Computed values

When Te_P in cubic ordered Ga0.75Al0.25P (space group P-43m) (ordered alloy) is calculated with r2SCAN meta-GGA, the QTAIM charge of the Te atom with the defect in the +1 charge state is -0.78 e.